Calculated properties

| crystal | space group | method | remark | result |
|---|---|---|---|---|
| HfBe₁₃ | Fm3̄c, No. 226 | r2SCAN | - | average Bader volume per Hf atom 14.6 Å3; average Bader volume per Be atom 8.4 Å3 |
| RbDy(SeO4)2 | P-3 | r2SCAN shifted to the HSE06 gap | - | static refractive index n(0) 1.62; electronic contribution to the dielectric constant 2.62; refractive index at a wavelength of 589 nm 1.64; long-wavelength birefringence 0.025; birefringence Δn at 589 nm 0.026; Abbe number (νd) 55 |
| MgPdIn | Pnma, No. 62 | r2SCAN | - | Pd quadrupolar coupling magnitude 47.1 MHz; highest zero-field quadrupole resonance frequency of the Pd nuclei 13.4 MHz; electric field gradient Vzz at In -9.72 ×10²¹ V/m²; EFG asymmetry parameter η at the In site 0.81; In quadrupolar coupling magnitude 181 MHz; highest zero-field quadrupole resonance frequency of the In nuclei 28.6 MHz |
| Li3AgS2 | Ibam | r2SCAN | - | electron m* (∥ a) 0.42 mₑ; effective electron mass in the c direction 0.44 mₑ; b-axis electron effective mass 0.48 mₑ |
| La₂ScMg₆ | P6/mmm, No. 191 | r2SCAN | - | average volume per atom 26.7 Å³/atom |
| Ag₂PaF₈ | Fmm2, No. 42 | r2SCAN | - | calculated bandgap energy 0.00 eV |
| Ba3DyRhO6 | R-3c | HSE06 | 4f levels left out | calculated Eg (direct) 3.91 eV |
| Cs₂MnTe₂ | Ibam, No. 72 | r2SCAN+rVV10 | - | density-of-states mass of conduction electrons 1.1 mₑ; effective DOS Nc (T = 300 K) 2.9e+19 cm^-3; energy difference from the first conduction band to the next with the same spin 0.10 eV; hole eff. mass 4.4 mₑ; hole DOS effective mass 6.5 mₑ; effective density of states at the valence band edge at room temperature 4.2e+20 cm^-3 |